Sc8Zr2ZnIn (I4/mmm)
functional: HSE06
wavenumber of the lowest-lying optical phonon at the Brillouin zone centre (negative if imaginary): 75.39 cm^-1

S3 Se7 Sn1 W4 (P3m1), on the lattice of SnPt4S3Se7
functional: rVV10
remark: without LO-TO splitting
maximum zone-center phonon frequency (no LO-TO splitting): 278 cm^-1